Simulation summary

crystal  system  functional  remark  result
short-circuited W(110)/Pca2_1-Hf0.5Zr0.5O2(001)/W(110) heterostructure  8 cation planes thick, ordered alloy, bcc W strained to fit the film, abrupt single-domain model, polarization counted from cubic fluorite, with 1 O removed for each outermost cation at its top interface, polarized away from the top interface  TASK on r2SCAN+rVV10 geometries  not checked against measurements  n-type Schottky barrier shift at the top interface with respect to the stoichiometric case -0.13 eV
XeF2 on a-Si3N4 with 4.3 NH2 and 4.3 NH per nm²  coverage 0.86 per nm², reacted: split into Xe (unbound) and 2 × F (on Si), 2 Xe-F bonds opened  HSE06-D3//r2SCAN+rVV10  not checked against measurements; one small patch, and a learned potential made the glass; the surface is metastable, as it has a lower form; other products may be lower  E_ads for reactive adsorption from the gas phase (negative if exothermic) -5.30 eV